First-principles data

[r²SCAN] ordered In0.25Ga0.75P0.25As0.75(11-20) surface (No. 160), 10.1 Å thick film: electron affinity = 4.09 eV
[r2SCAN+D3(BJ)] As2OS2 (P1), sheet, 2 layers: electron affinity = 3.91 eV
[PBEsol] F3GeK(010) surface (No. 11), 11.2 Å thick film: electron affinity = 1.82 eV
[LDA] H2Cd2O3 (P-3m1), sheet, 2 layers: electron affinity = 3.23 eV